First-principles data

r2SCAN meta-GGA run on Au2Ag8In [C2/m], (001) surface, 18.7 Å film finished: work function = 4.26 eV
DFT (PBEsol) run on Mn3Ga2Al2 [C2/m], (100) facet, t_film = 4.0 Å finished: work function = 4.30 eV